Computed values

We ran MS-B86bl on As1 Er1 Pd1 in F-43m, #216 and found that its density of states within about 0.2 eV of the Fermi level is 2.467 states/eV per atom, its mean Fermi velocity is 0.430 10⁵ m/s, its spin polarisation near the Fermi level is -95.51 % and its largest spin moment on one atom is 2.776 μB.

We ran EV93 on rocksalt mercuric sulfide and found that its density of states within about 0.2 eV of the Fermi level is 0.444 states/eV per atom and its mean Fermi velocity is 4.818 10⁵ m/s.

We ran PBEsol on ZrTiSn2Se2 in P4mm (at 4 GPa) and found that its density of states within about 0.2 eV of the Fermi level is 0.390 states/eV per atom.

When C1 Ge3 Pb2 in Cm, #8 is calculated with r2SCAN, the density of states within about 0.2 eV of the Fermi level is 0.124 states/eV per atom.